Within HSE06 (relaxed in HSE06) + transition-state theory with r²SCAN prefactors, oxygen vacancy in low-density amorphous InGaZnO4 (5.24 g/cm³) (number of atoms: 168, sample index: 3) (remark: a learned potential made the glass; not checked against measurements; corrected for the glass's own relaxation) is found to have a log10 of the defect diffusivity in cm²/s, charge +2, 100 °C of -23.5, a log10 of the defect diffusivity in cm²/s, charge +2, 200 °C of -18.3, a log10 of the defect diffusivity in cm²/s, charge +2, 300 °C of -14.9 and a log10 of the defect diffusivity in cm²/s, charge +2, 400 °C of -12.6.